{"formula": "SiO2(101) surface (α-cristobalite) bearing 4.9 OH/nm² as single silanols", "case": "reaction O-SiMe2(NMe2)* + N2H4 → O-SiMe2(NHNH2)* + HNMe2 (co-reactant's ligand exchange; following O-H* + SiMe2(NMe2)2 → O-SiMe2(NMe2)* + HNMe2; the grafted Si is bonded to one O of the surface), slab model with a 1.63 nm² lateral cell", "xc": "ωB97M-V//r²SCAN+rVV10 with a CCSD(T) cluster correction", "remark": "r2SCAN+rVV10 missed its lab check on barriers; a higher saddle may lie on the way", "activation barrier relative to the adsorbed state [eV]": 1.28, "transition-state energy relative to the separated reactants [eV]": 0.49, "reverse activation energy from the adsorbed products [eV]": 0.64}
{"formula": "Si(100)-(2×1), with one Cl on each dimer atom", "case": "etch step Cl2(g) → Cl (on a further Si) + Cl (on a further Si), with the surface's Si-Si parted (the first reaction of Cl2 near the C-Si back bond of (*Si)2CCl2; once the site has reacted with 1 Cl2; C in place of the reacting Si atom), 1.18 nm² cell", "xc": "HSE06-D3(BJ)//r²SCAN+rVV10", "remark": "r2SCAN+rVV10 missed its lab check on barriers; another bond may react more easily; includes the strain of a crowded layer", "activation barrier relative to the adsorbed reactants [eV]": 0.83, "transition-state energy relative to the separated reactants [eV]": 0.58, "reverse barrier [eV]": 2.22, "overall activation energy (maximum energy increase from any state to any subsequent state) [eV]": 0.83}